| crystal | symmetry | theory | compression modulus [GPa] | experiment |
|---|---|---|---|---|
| O₄RbTe₂Ti₅ | P4/mmm, no. 123 | PBEsol | 72 | - |
| MgO₆Zn₅ | P31m, no. 157 | r2SCAN | 145 | - |
| Li₃Mn₂N₂ | Pmma, no. 51 | r2SCAN | 69 | - |
| AlN (aluminum nitride) | Pm3̄n, no. 223 | r2SCAN | 170 | AlN (wurtzite, P63mc): bulk modulus = 210.4 GPa (derived from measured elastic constants) |
| B₃Re₂ | P3̄m1, no. 164 | PBEsol | 361 | - |
| AgNi₂O₄ | P2/m, no. 10 | r2SCAN | 86 | - |
| NiRhV | Imm2, no. 44 | r2SCAN | 241 | - |
| B₉LiNa₃Si₃ | R3̄m, no. 166 | r2SCAN | 79 | - |
| BCa₂Rh₆ | Fm3̄m, no. 225 | PBEsol | 172 | - |
| Ga5Al3GeO14 | C2/m | r2SCAN | 186 | - |
| CaCuGe₂O₆ | C2/c, no. 15 | r²SCAN+U+rVV10 | 104 | - |
| Y2Cu5Be2Al3 | C2/m | r2SCAN | 112 | - |
| Ca₂MgO₃ | P3̄m1, no. 164 | r2SCAN | 129 | - |
| N₁₆WZr₁₅ | P6̄m2, no. 187 | r2SCAN | 265 | - |
| ZnI₂ (zinc iodide) | Fdd2, no. 43 | r²SCAN+rVV10 | 10 | - |
| BNZr₃ | Cmcm, no. 63 | r2SCAN | 175 | - |